{"formula": "UAl3", "sg": "Pm-3m", "xc": "r²SCAN", "optical dielectric constant (real part, 633 nm)": -1.1, "absorptive part ε2 of the complex permittivity for 633 nm light": 19}